Simulation summary

Ba$_6$Sn$_2$P (space group #14) by r²SCAN → ⟨q$_{Bader}$⟩(Ba) 1.13 e, ⟨q$_{Bader}$⟩(Sn) -2.25 e, ⟨q$_{Bader}$⟩(P) -1.89 e
La4ZnGa2 (space group R-3m) by r²SCAN → ⟨q$_{Bader}$⟩(La) 1.08 e, ⟨q$_{Bader}$⟩(Zn) -0.82 e, ⟨q$_{Bader}$⟩(Ga) -1.74 e
GeBSe$_4$ (space group #88) by r2SCAN+rVV10 → ⟨q$_{Bader}$⟩(Ge) 1.00 e, ⟨q$_{Bader}$⟩(B) 0.79 e, ⟨q$_{Bader}$⟩(Se) -0.45 e
LaMg4Pd2 (space group Cmmm) by r²SCAN → ⟨q$_{Bader}$⟩(La) 1.54 e, ⟨q$_{Bader}$⟩(Mg) 0.98 e, ⟨q$_{Bader}$⟩(Pd) -2.74 e